aqueous [TiO(C6H4O2)(OH)2]²⁻ (square pyramidal, singlet, ligand bound by 2 phenolic O; ligand, in any protonation state: catecholate) was studied in B3LYP-D4/C-PCM with 12 explicit outer waters, where its mean bond length from Ti to the ligand's phenolic O equals 2.044 Å, its mean bond length from Ti to oxo equals 1.714 Å, its mean bond length from Ti to hydroxide equals 1.917 Å, its number of hydrogen bonds donated to the outer waters equals 2 and its number of hydrogen bonds accepted from the outer waters equals 7.
Within B3LYP-D4/C-PCM with 12 explicit outer waters, [Ti(C7H4O3)(OH)2(H2O)2] dissolved in water (octahedral, singlet, ligand bound by 1 carboxyl O and 1 phenolic O; ligand, in any protonation state: salicylate) is found to have a mean bond length from Ti to the ligand's phenolic O of 1.946 Å, a mean bond length from Ti to the ligand's carboxyl O of 1.954 Å, a mean bond length from Ti to hydroxide of 1.832 Å, a mean bond length from Ti to water of 2.185 Å, a number of hydrogen bonds donated to the outer waters of 6 and a number of hydrogen bonds accepted from the outer waters of 4.
Within B3LYP-D4/C-PCM with 12 explicit outer waters, [Ti(C9H6NO)(OH)3(H2O)] dissolved in water (octahedral, singlet, ligand bound by 1 phenolic O and 1 ring N; ligand, in any protonation state: 8-hydroxyquinolinate) is found to have a mean bond length from Ti to the ligand's phenolic O of 2.019 Å, a mean bond length from Ti to the ligand's ring N of 2.254 Å, a mean bond length from Ti to hydroxide of 1.854 Å, a mean bond length from Ti to water of 2.198 Å, a number of hydrogen bonds donated to the outer waters of 5 and a number of hydrogen bonds accepted from the outer waters of 4.